Simulation summary

DFT-PBEsol gives CuAu-ordered GaP0.5As0.5 (+1% equibiaxial strain in (001)) a lowest optical phonon at the zone centre (negative if imaginary) of 87.15 cm⁻¹.